{"compound": "reduced-density amorphous InGaZnO4 (ρ = 5.24 g cm⁻³)", "system": "In atom (neighbours O at 2.04, 2.11, 2.16 and 2.51 Å; nearest metal Zn at 3.05 Å; 1.94 Å from the defect) with the most spin in its sphere at an O vacancy with one H 4.1 Å away (charge 0; as H on metal; the missing O was bonded to 2 In and 1 Zn; the metals nearest to the vacant site are In at 1.8 Å, In at 1.9 Å, Zn at 2.2 Å, Zn at 2.5 Å and In at 3.5 Å)", "method": "LAK on r2SCAN geometries", "remark": "a learned potential made the glass; this form is never the stable one in HSE06", "net s spin on the atom (in its PAW sphere) [electrons]": 0.090, "net p spin on the atom (in its PAW sphere) [electrons]": 0.070, "net d spin on the atom (in its PAW sphere) [electrons]": 0.008}